Crystal & Space group & Functional & Formation energy [eV/atom] \\
\hline
C$_{12}$H$_{17}$N$_{4}$O$_{6}$P & Pmn2$_{1}$ & r2SCAN+rVV10 & -0.47 \\